CsLi2BiBr6 (R-3, #148), +0.5% biaxial strain in the (10-10) plane by DFT (PBEsol) -> energy relative to the unstrained cell 0.137 meV/atom, mean in-plane stress, positive in tension 0.122 GPa
Pb4Hg2Se4TeS (Cm, #8), on the lattice of Cd4Hg2Se4TeS by HSE12 -> calculated smallest direct gap 1.177 eV
Zn3S2Se (P3m1), -1.5% biaxial strain in the (0001) plane by DFT (PBEsol) -> energy relative to the unstrained cell 4.623 meV/atom, mean in-plane stress, positive in tension -2.315 GPa
Ti2Pt2GeSn (R3m, #160) by PET-OMAD-S (machine-learned potential) -> volume 18.3 Å³/atom